Calculated properties

formula & space group & theory & result \\
\hline
orthorhombic SrCaGa$_{4}$O$_{8}$ & Imm2 & r2SCAN+SOC & valence-band spin splitting Δ$_{v}$ 1 meV; SOC-induced conduction-band spin splitting 0.00 meV \\
triclinic C$_{11}$H$_{18}$Cl$_{3}$N$_{2}$NbO$_{2}$ & P$\bar{1}$ & r2SCAN+SOC & valence-band spin splitting Δ$_{v}$ 0.00 meV; k-linear spin-splitting coefficient of the valence band 0.00 eV Å; SOC-induced conduction-band spin splitting 0.00 meV; CB spin-splitting coefficient α 0.00 eV Å \\
triclinic C$_{15}$H$_{15}$NO$_{2}$ & P$\bar{1}$ & r2SCAN+SOC & valence-band spin splitting Δ$_{v}$ 0.00 meV; k-linear spin-splitting coefficient of the valence band 0.00 eV Å; SOC-induced conduction-band spin splitting 0.00 meV; CB spin-splitting coefficient α 0.00 eV Å \\
tetragonal RaU$_{2}$O$_{7}$ & I4$_{1}$/amd & r2SCAN+SOC & valence-band spin splitting Δ$_{v}$ 0.00 meV; k-linear spin-splitting coefficient of the valence band 0.00 eV Å; SOC-induced conduction-band spin splitting 0.00 meV; CB spin-splitting coefficient α 0.00 eV Å \\
Ba3Te4O11 & P-1 & r2SCAN+SOC & valence-band spin splitting Δ$_{v}$ 0.00 meV; k-linear spin-splitting coefficient of the valence band 0.00 eV Å; SOC-induced conduction-band spin splitting 0.00 meV; CB spin-splitting coefficient α 0.00 eV Å \\
Nb2O5 & C2 & r2SCAN+SOC & valence-band spin splitting Δ$_{v}$ 0.00 meV; SOC-induced conduction-band spin splitting 1 meV; CB spin-splitting coefficient α 0.06 eV Å \\
tetragonal C$_{28}$H$_{32}$ClCuN$_{8}$S$_{4}$ & I$\bar{4}$ & r2SCAN+SOC & valence-band spin splitting Δ$_{v}$ 0.00 meV; SOC-induced conduction-band spin splitting 0.00 meV \\
monoclinic C$_{6}$H$_{14}$ClNO & P2$_{1}$ & r2SCAN+SOC & valence-band spin splitting Δ$_{v}$ 0.00 meV; SOC-induced conduction-band spin splitting 0.00 meV \\
BiAlPt2Hf2 & I-42d, #122 & r2SCAN+SOC & valence-band spin splitting Δ$_{v}$ 24 meV; k-linear spin-splitting coefficient of the valence band 0.15 eV Å; SOC-induced conduction-band spin splitting 25 meV; CB spin-splitting coefficient α 0.43 eV Å \\
monoclinic Rb$_{3}$ThCl$_{7}$ & Cm & r2SCAN+SOC & valence-band spin splitting Δ$_{v}$ 0.00 meV; SOC-induced conduction-band spin splitting 14 meV; CB spin-splitting coefficient α 0.05 eV Å \\
Rb2Na2SiO4 & Pbca & r2SCAN+SOC & valence-band spin splitting Δ$_{v}$ 0.00 meV; k-linear spin-splitting coefficient of the valence band 0.00 eV Å; SOC-induced conduction-band spin splitting 0.00 meV; CB spin-splitting coefficient α 0.00 eV Å \\
cubic Cs$_{2}$TiCl$_{6}$ & Fm$\bar{3}$m & r2SCAN+SOC & valence-band spin splitting Δ$_{v}$ 0.00 meV; k-linear spin-splitting coefficient of the valence band 0.00 eV Å; SOC-induced conduction-band spin splitting 0.00 meV; CB spin-splitting coefficient α 0.00 eV Å \\